DFT results

Within GGA-PBEsol, the V_Nb⁰ defect (site 4 of 5) in Nb11Mo [No. 12] (supercell size: 36 atoms) is found to have a D(E) averaged from about 0.4 eV below to about 0.4 eV above EF of 1.264 states/eV per atom.
Within HSE, the Fe_Co defect (3-fold site) in Co5B2Si [No. 69] (1 of 20 replaced) (remark: doubtful: the cells may be in different spin or electronic states, so their differences needn't come from the stated change) is found to have a D(E) averaged from about 0.4 eV below to about 0.4 eV above EF of 0.139 states/eV per atom, a spin polarization around the Fermi energy of 35.23 %, a M_tot per cell of 29 μ_B and a maximum local spin moment of 2.721 μ_B.
The Pb_In defect (site 2 of 2) in CaIn2SnTe4 [No. 10] (1 of 8 replaced) was studied in rev-vdW-DF2, where its D(E) averaged from about 0.4 eV below to about 0.4 eV above EF equals 0.411 states/eV per atom.
The N_i⁰ defect in Hf3Zr3Ti2N8 [No. 8] (supercell size: 48 atoms) was studied in HISS, where its D(E) averaged from about 0.4 eV below to about 0.4 eV above EF equals 0.252 states/eV per atom.